Simulation summary

[r²SCAN] MgCdZn2S4 (P3m1, #156), (0001) plane strained biaxially by -0.75%: volume per atom = 22 A^3/atom